{"formula": "ordered MgS0.2Te0.8", "sg": "Imm2, no. 44", "xc": "r2SCAN meta-GGA", "ε(0)": 7.3}
{"formula": "Ta2V3Ni", "sg": "R-3m, no. 166", "xc": "PET-OMat-S (machine-learned potential)", "softest optical mode frequency at q = 0 (negative if unstable) [cm-1]": 127.6}
{"formula": "Ni3Si", "sg": "Pm-3m", "expt.": "a = 3.507 Å (Cu3Au type), density 7.91 g/cm³ (X-ray)", "xc": "r2SCAN meta-GGA", "lattice parameter a [Å]": 3.465, "mass density [g/cm^3]": 8.153, "nearest-neighbor distance averaged over all atoms [Å]": 2.450}
{"formula": "Sn2SSe", "sg": "I41/amd", "xc": "BEEF-vdW", "remark": "without LO-TO splitting", "maximum zone-center phonon frequency (no LO-TO splitting) [cm-1]": 154}
{"formula": "WMoIrNi", "sg": "Pmmm, no. 47", "xc": "DFT (PBEsol)", "softest optical mode frequency at q = 0 (negative if unstable) [cm-1]": 131.7}
{"formula": "BaB2HfO6", "sg": "R-3c", "xc": "DFT (PBEsol)", "second-order elastic constant C13 [GPa]": 70.22, "second-order elastic constant C33 [GPa]": 90.67, "second-order elastic constant C44 [GPa]": 16.76, "polycrystalline Poisson's ratio ν (Hill average)": 0.340, "longitudinal sound velocity v_l (polycrystalline) [km s⁻¹]": 5.112, "aggregate shear-wave velocity V_S [km s⁻¹]": 2.518}
{"formula": "1T-vanadium(IV) selenide", "case": "ε_biax = +1.6% in the (0001) plane, all other strains zero", "xc": "MN15-L", "density of electronic states g(E) within roughly 0.2 eV on either side of the Fermi level [states/eV per atom]": 0.471, "avg. Fermi velocity v_F [10⁵ m/s]": 1.826, "spin polarization around the Fermi energy [%]": 85.03, "maximum local spin moment [μ_B]": 1.662}
{"formula": "MgHg2Te3", "sg": "Cmc21, no. 36", "xc": "r2SCAN+D4", "softest optical mode frequency at q = 0 (negative if unstable) [cm-1]": 18.49}